When a Ga atom (bonded to 4 O; 3.91 Å from the defect) at an O vacancy holding one H (charge -1; as H on metal; the missing O was bonded to 2 In, 1 Ga and 1 Zn; nearest metals Zn at 1.8 Å, Ga at 1.9 Å, In at 2.0 Å, In at 2.6 Å and In at 3.8 Å) in InGaZnO₄ in a low-density amorphous state at 5.24 g/cm³ is calculated with HSE06 on r²SCAN geometries (remark: such values missed their lab check; a learned potential made the glass; it may ionize in a larger cell; metals trap two of the electrons, and in HSE06 such forms are almost never as stable as charge +1), the ⁷¹Ga quadrupole coupling C_Q (eQV_zz/h) is -12.4 MHz.